Simulation summary

1. NbWCN in Amm2: r²SCAN energy of formation -0.7 eV/atom
2. BaAuZnGa2 in I-4m2, tetragonal: GGA-PBEsol energy of formation -0.5 eV/atom
3. B3Al2N3P2 in R3m, rhombohedral: HSE06 energy of formation -0.4 eV/atom
4. B7NP6 in I-4m2, tetragonal: PET-OMAD-S (machine-learned potential) energy of formation -0.4 eV/atom
5. Cs2KRhCl6 in Fm-3m, cubic: GGA-PBEsol energy of formation -1.5 eV/atom
6. Al2InB2As5 in Cm: r²SCAN energy of formation -0.2 eV/atom
7. Sr2NiCuP2 in P-6m2, hexagonal: AM05 energy of formation -0.8 eV/atom
8. BaSeBr in Immm: GGA-PBEsol energy of formation -1.9 eV/atom
9. Cu2ZnSnS2TeSe in Cm, monoclinic: rev-vdW-DF2 (remark: doubtful: it includes the strain energy of another functional's geometry) energy of formation -0.4 eV/atom
10. Mg2LuNbO6 in R3, rhombohedral: optB86b-vdW (remark: doubtful: it includes the strain energy of another functional's geometry) energy of formation -3.1 eV/atom
11. ZnGaAlO4 in I-4, tetragonal: r²SCAN energy of formation -2.3 eV/atom
12. La2YRu3Si6 in C2/m, monoclinic: PET-OMat-S (machine-learned potential) energy of formation -0.7 eV/atom
13. LaNi2Ga in R-3m, rhombohedral: RPA@r2SCAN energy of formation -0.5 eV/atom
14. TiSi4C5 in I-4, tetragonal: PET-MAD-S 1.6 (machine-learned potential) energy of formation -0.3 eV/atom
15. ZrCuSn in P-6m2, hexagonal: optPBE-vdW energy of formation -0.3 eV/atom
16. Mg2Sc2Ag3Zn in P-4m2: PET-OMat-S (machine-learned potential) energy of formation -0.3 eV/atom
17. SrSnTe2 in R-3m, rhombohedral: PET-MAD-S 1.6 (machine-learned potential) energy of formation -1.1 eV/atom
18. Cu2TeI3Br3 in P1: PBEsol+D3(BJ) (remark: doubtful: this method may have relaxed the cell to another structure than the given one) energy of formation -0.5 eV/atom
19. NaIrSe2 in P-3m1, trigonal: rSCAN energy of formation -0.7 eV/atom
20. RbBr2 in I4/mmm, tetragonal: r²SCAN energy of formation -1.5 eV/atom
21. Ti4InN2S in P-6m2, hexagonal: LDA (remark: doubtful: it includes the strain energy of another functional's geometry) energy of formation -1.6 eV/atom
22. Fr2CdH4 in I4/mmm: SOGGA energy of formation -0.1 eV/atom
23. Sr2LaFe3O9 in P-3m1, trigonal: r²SCAN energy of formation -2.5 eV/atom
24. MgYAl in P63/mmc: OFR2 energy of formation -0.3 eV/atom
25. Hf2Ti2Al3 in P6/mmm, hexagonal: r²SCAN energy of formation -0.5 eV/atom
26. Sc2MoGa3 in R-3m, rhombohedral: GGA-PBEsol energy of formation -0.5 eV/atom
27. Nb3VSn2 in Amm2, orthorhombic: GGA-PBEsol energy of formation -0.2 eV/atom
28. InBSb2 in P-4m2, tetragonal: HSE06 (remark: doubtful: it includes the strain energy of another functional's geometry) energy of formation 0.3 eV/atom
29. CdSeO4 in Pmn21, orthorhombic: r2SCAN+rVV10 (remark: doubtful: it includes the strain energy of another functional's geometry) energy of formation -1.0 eV/atom; vs experiment: CdSeO4 (phase not stated): formation enthalpy = -633 kJ/mol (single crystal, 298 K)
30. RhAsSe in Pca21, orthorhombic: PET-MAD-S 1.6 (machine-learned potential) energy of formation -0.7 eV/atom
31. Ba2Sr2ZnAu in P-4m2: WC energy of formation -0.1 eV/atom
32. CuIn3As2Se2 in P-4m2, tetragonal: mBEEF (remark: doubtful: it includes the strain energy of another functional's geometry) energy of formation -0.4 eV/atom